According to r2SCAN, InCuPdSr (space group R3m) has an elastic shear modulus of 22.5 GPa, a tensile modulus of 59.1 GPa, a Poisson's ratio σ of 0.31, a volumetric mass density of 6.49 g cm⁻³, a B of 48.6 GPa and a Ranganathan–Ostoja-Starzewski anisotropy index of 1.3.